## Ni4Ta2O9 (P-3c1)
r2SCAN meta-GGA results
density: 7.83 g cm⁻³
energy above the convex hull of competing phases: 19 meV per atom
cohesive energy (E$_{coh}$): 6.07 eV atom⁻¹

## GaAl2N3 (Cmc21)
r2SCAN meta-GGA results
density: 4.28 g cm⁻³
energy above the convex hull of competing phases: 2 meV per atom
cohesive energy (E$_{coh}$): 5.37 eV atom⁻¹

## ilmenite TiSnO$_{3}$
r²SCAN+rVV10 results
density: 4.69 g cm⁻³
energy above the convex hull of competing phases: 27 meV per atom
cohesive energy (E$_{coh}$): 5.97 eV atom⁻¹

## Cd8Te7S (P-42m)
r²SCAN+rVV10 results
density: 5.66 g cm⁻³
energy above the convex hull of competing phases: 12 meV per atom
cohesive energy (E$_{coh}$): 2.48 eV atom⁻¹

## BaPd$_{4}$Ga$_{6}$ (P$\bar{6}$m2, No. 187)
r2SCAN meta-GGA results
density: 8.28 g cm⁻³
energy above the convex hull of competing phases: 56 meV per atom
cohesive energy (E$_{coh}$): 3.81 eV atom⁻¹
DOS at E$_{F}$: 0.31 per eV per atom

## dolomite (CaMg(CO$_{3}$)$_{2}$)
r2SCAN meta-GGA results
density: 2.88 g cm⁻³
energy above the convex hull of competing phases: -6 meV per atom
cohesive energy (E$_{coh}$): 5.93 eV atom⁻¹
measured: density 2.9 g/cm³ (dolomite)

## La$_{2}$GaSi (P2$_{1}$/m, No. 11)
r2SCAN meta-GGA results
density: 5.78 g cm⁻³
energy above the convex hull of competing phases: -16 meV per atom
cohesive energy (E$_{coh}$): 4.63 eV atom⁻¹
DOS at E$_{F}$: 0.46 per eV per atom

## BaMg$_{2}$UN$_{4}$ (Fmm2, No. 42)
r2SCAN meta-GGA results
density: 6.50 g cm⁻³
energy above the convex hull of competing phases: 279 meV per atom
cohesive energy (E$_{coh}$): 4.72 eV atom⁻¹

## ZrTaNi$_{6}$ (P$\bar{6}$m2, No. 187)
r2SCAN meta-GGA results
density: 10.48 g cm⁻³
energy above the convex hull of competing phases: 11 meV per atom
cohesive energy (E$_{coh}$): 5.58 eV atom⁻¹
DOS at E$_{F}$: 0.41 per eV per atom

## InS (I4/mmm, No. 139)
r2SCAN meta-GGA results
density: 5.46 g cm⁻³
energy above the convex hull of competing phases: 44 meV per atom
cohesive energy (E$_{coh}$): 3.33 eV atom⁻¹
measured: InS (Pnnm): density 5.18 g/cm³

## ScTi2N2 (C2/m)
r2SCAN meta-GGA results
density: 4.62 g cm⁻³
energy above the convex hull of competing phases: 68 meV per atom
cohesive energy (E$_{coh}$): 6.26 eV atom⁻¹
DOS at E$_{F}$: 0.34 per eV per atom

## AlCl₆Tl₃ (Cmc2₁, orthorhombic)
r²SCAN+rVV10 results
density: 4.40 g cm⁻³
energy above the convex hull of competing phases: 46 meV per atom
cohesive energy (E$_{coh}$): 3.33 eV atom⁻¹